Computed values

When the lithium barium rhenium nitride Li₃BaReN₃ in R3̄ is calculated with r2SCAN meta-GGA, the main component Vzz of the EFG tensor at Li is 0.108 ×10²¹ V/m², the Li quadrupolar asymmetry parameter ηQ is 0.92, the absolute value of eQV_zz/h at the lithium nucleus is 0.104 MHz, the max. NQR freq. (Li) is 0.059 MHz, the main component Vzz of the EFG tensor at Ba is -14.9 ×10²¹ V/m² and the Ba quadrupolar asymmetry parameter ηQ is 0.00.
We ran r2SCAN meta-GGA on La2PdPt3As4 in P-4m2 and found that its main component Vzz of the EFG tensor at La is -1.96 ×10²¹ V/m², its La quadrupolar asymmetry parameter ηQ is 0.64, its absolute value of eQV_zz/h at the lanthanum nucleus is 9.77 MHz and its max. NQR freq. (La) is 2.00 MHz.
We ran r2SCAN+U on the cesium rubidium vanadium fluoride Cs₂RbVF₆ in R3̄m and found that its main component Vzz of the EFG tensor at F is 4.86 ×10²¹ V/m² and its F quadrupolar asymmetry parameter ηQ is 0.39.
We ran r2SCAN+rVV10 on Ge₂O₃ in R3̄ and found that its main component Vzz of the EFG tensor at O is -10.4 ×10²¹ V/m², its O quadrupolar asymmetry parameter ηQ is 0.30, its absolute value of eQV_zz/h at the oxygen nucleus is 6.46 MHz and its max. NQR freq. (O) is 1.90 MHz.
When Ti4CoNiP2 in Pm is calculated with r2SCAN meta-GGA, the main component Vzz of the EFG tensor at Co is -1.81 ×10²¹ V/m², the Co quadrupolar asymmetry parameter ηQ is 0.23, the absolute value of eQV_zz/h at the cobalt nucleus is 18.4 MHz, the max. NQR freq. (Co) is 3.92 MHz, the main component Vzz of the EFG tensor at Ni is -1.64 ×10²¹ V/m² and the Ni quadrupolar asymmetry parameter ηQ is 0.79.
We ran r2SCAN+rVV10 on the Sr-Sn-Bi compound SrSnBi₄ in C2/m and found that its main component Vzz of the EFG tensor at Sr is 2.50 ×10²¹ V/m², its Sr quadrupolar asymmetry parameter ηQ is 0.87, its absolute value of eQV_zz/h at the strontium nucleus is 18.4 MHz, its max. NQR freq. (Sr) is 2.88 MHz, its main component Vzz of the EFG tensor at Sn is -8.27 ×10²¹ V/m² and its Sn quadrupolar asymmetry parameter ηQ is 0.04.
We ran r2SCAN meta-GGA on La8RuAl2 in C2/m and found that its main component Vzz of the EFG tensor at Ru is 10.6 ×10²¹ V/m², its Ru quadrupolar asymmetry parameter ηQ is 0.16, its absolute value of eQV_zz/h at the ruthenium nucleus is 118 MHz, its max. NQR freq. (Ru) is 35.3 MHz, its main component Vzz of the EFG tensor at Al is -1.20 ×10²¹ V/m² and its Al quadrupolar asymmetry parameter ηQ is 0.74.
When the rubidium indium bromide RbIn₅Br₆ in C2/m is calculated with r2SCAN+rVV10, the main component Vzz of the EFG tensor at Rb is -1.29 ×10²¹ V/m², the Rb quadrupolar asymmetry parameter ηQ is 0.75, the absolute value of eQV_zz/h at the rubidium nucleus is 4.17 MHz and the max. NQR freq. (Rb) is 2.27 MHz.
When the erbium magnesium germanide Er₂MgGe₂ in P4/mbm is calculated with r2SCAN meta-GGA, the main component Vzz of the EFG tensor at Mg is -0.35 ×10²¹ V/m², the Mg quadrupolar asymmetry parameter ηQ is 0.00, the absolute value of eQV_zz/h at the magnesium nucleus is 1.71 MHz, the max. NQR freq. (Mg) is 0.512 MHz, the main component Vzz of the EFG tensor at Ge is 9.79 ×10²¹ V/m² and the Ge quadrupolar asymmetry parameter ηQ is 0.78.
We ran r2SCAN meta-GGA on Mg2Ta2Ir3 in R-3m and found that its main component Vzz of the EFG tensor at Mg is -1.33 ×10²¹ V/m², its Mg quadrupolar asymmetry parameter ηQ is 0.00, its absolute value of eQV_zz/h at the magnesium nucleus is 6.40 MHz, its max. NQR freq. (Mg) is 1.92 MHz, its main component Vzz of the EFG tensor at Ta is 26.5 ×10²¹ V/m² and its Ta quadrupolar asymmetry parameter ηQ is 0.00.
When the scandium palladium arsenide Sc₂Pd₈As in P4/mmm is calculated with r2SCAN meta-GGA, the main component Vzz of the EFG tensor at Sc is -0.02 ×10²¹ V/m², the main component Vzz of the EFG tensor at As is 2.59 ×10²¹ V/m², the As quadrupolar asymmetry parameter ηQ is 0.00, the absolute value of eQV_zz/h at the arsenic nucleus is 19.4 MHz and the max. NQR freq. (As) is 9.72 MHz.
We ran r2SCAN meta-GGA on ThH2Se in Pmmn and found that its main component Vzz of the EFG tensor at Th is 22.9 ×10²¹ V/m², its Th quadrupolar asymmetry parameter ηQ is 0.56, its absolute value of eQV_zz/h at the thorium nucleus is 1723 MHz, its max. NQR freq. (Th) is 490 MHz, its main component Vzz of the EFG tensor at H is -0.52 ×10²¹ V/m² and its H quadrupolar asymmetry parameter ηQ is 0.06.
We ran r2SCAN+rVV10 on Bi₂Cs₃Br₆Cl₃ in P3̄m1 and found that its main component Vzz of the EFG tensor at Bi is -3.24 ×10²¹ V/m², its Bi quadrupolar asymmetry parameter ηQ is 0.00, its absolute value of eQV_zz/h at the bismuth nucleus is 33.1 MHz, its max. NQR freq. (Bi) is 5.51 MHz, its main component Vzz of the EFG tensor at Br is 26.6 ×10²¹ V/m² and its Br quadrupolar asymmetry parameter ηQ is 0.00.
When the lanthanum titanium nitride La₃Ti₂N₆ in I4/mmm is calculated with r2SCAN meta-GGA, the main component Vzz of the EFG tensor at Ti is 6.12 ×10²¹ V/m², the Ti quadrupolar asymmetry parameter ηQ is 0.00, the absolute value of eQV_zz/h at the titanium nucleus is 36.6 MHz and the max. NQR freq. (Ti) is 7.84 MHz.
We ran r2SCAN+rVV10 on ZrCuRbTe₂S in Cmcm and found that its main component Vzz of the EFG tensor at Rb is 3.73 ×10²¹ V/m², its Rb quadrupolar asymmetry parameter ηQ is 0.12, its absolute value of eQV_zz/h at the rubidium nucleus is 12.0 MHz, its max. NQR freq. (Rb) is 6.04 MHz, its main component Vzz of the EFG tensor at Cu is 3.01 ×10²¹ V/m² and its Cu quadrupolar asymmetry parameter ηQ is 0.86.
We ran r2SCAN meta-GGA on the Ni-Au-Ga compound NiAuGa in C2/m and found that its main component Vzz of the EFG tensor at Ni is 0.69 ×10²¹ V/m², its Ni quadrupolar asymmetry parameter ηQ is 0.42, its absolute value of eQV_zz/h at the nickel nucleus is 2.69 MHz, its max. NQR freq. (Ni) is 1.38 MHz, its main component Vzz of the EFG tensor at Ga is -3.44 ×10²¹ V/m² and its Ga quadrupolar asymmetry parameter ηQ is 0.18.
When the vanadium tin phosphide V₆SnP in Pm3̄ is calculated with r2SCAN meta-GGA, the main component Vzz of the EFG tensor at V is -0.83 ×10²¹ V/m², the V quadrupolar asymmetry parameter ηQ is 0.92, the absolute value of eQV_zz/h at the vanadium nucleus is 1.04 MHz, the max. NQR freq. (V) is 0.203 MHz, the main component Vzz of the EFG tensor at Sn is 0.00 ×10²¹ V/m² and the main component Vzz of the EFG tensor at P is 0.00 ×10²¹ V/m².
We ran r2SCAN meta-GGA on Rh3PdPt4 in I4/mmm and found that its main component Vzz of the EFG tensor at Pd is -0.66 ×10²¹ V/m², its Pd quadrupolar asymmetry parameter ηQ is 0.00, its absolute value of eQV_zz/h at the palladium nucleus is 10.5 MHz and its max. NQR freq. (Pd) is 3.14 MHz.
When the scandium manganese iron silicide ScMnFeSi₂ in I4̄m2 is calculated with r2SCAN meta-GGA, the main component Vzz of the EFG tensor at Sc is -0.63 ×10²¹ V/m², the Sc quadrupolar asymmetry parameter ηQ is 0.00, the absolute value of eQV_zz/h at the scandium nucleus is 3.33 MHz, the max. NQR freq. (Sc) is 0.714 MHz, the main component Vzz of the EFG tensor at Mn is 1.81 ×10²¹ V/m² and the Mn quadrupolar asymmetry parameter ηQ is 0.00.
We ran r2SCAN+rVV10 on C5H4N2O5Pb in P21/c and found that its main component Vzz of the EFG tensor at Pb is 6.02 ×10²¹ V/m² and its Pb quadrupolar asymmetry parameter ηQ is 0.63.
When the strontium calcium bismuth oxide Sr₂Ca₂Bi₂O in I4/mmm is calculated with r2SCAN+rVV10, the main component Vzz of the EFG tensor at Sr is -0.36 ×10²¹ V/m², the Sr quadrupolar asymmetry parameter ηQ is 0.00, the absolute value of eQV_zz/h at the strontium nucleus is 2.64 MHz, the max. NQR freq. (Sr) is 0.441 MHz, the main component Vzz of the EFG tensor at Ca is -4.01 ×10²¹ V/m² and the Ca quadrupolar asymmetry parameter ηQ is 0.08.
We ran r2SCAN+rVV10 on EuYbI4 in P2/m and found that its main component Vzz of the EFG tensor at Eu is -1.86 ×10²¹ V/m², its Eu quadrupolar asymmetry parameter ηQ is 0.46, its absolute value of eQV_zz/h at the europium nucleus is 40.7 MHz and its max. NQR freq. (Eu) is 11.8 MHz.
We ran r2SCAN+rVV10 on C₆H₁₄Cl₄N₄ in Pnnm and found that its main component Vzz of the EFG tensor at N is 3.27 ×10²¹ V/m², its N quadrupolar asymmetry parameter ηQ is 0.26, its absolute value of eQV_zz/h at the nitrogen nucleus is 1.62 MHz and its max. NQR freq. (N) is 1.32 MHz.
When V3CrMn in Cmcm is calculated with r2SCAN meta-GGA, the main component Vzz of the EFG tensor at Cr is -0.47 ×10²¹ V/m², the Cr quadrupolar asymmetry parameter ηQ is 0.29, the absolute value of eQV_zz/h at the chromium nucleus is 1.69 MHz, the max. NQR freq. (Cr) is 0.856 MHz, the main component Vzz of the EFG tensor at Mn is 0.26 ×10²¹ V/m² and the Mn quadrupolar asymmetry parameter ηQ is 0.42.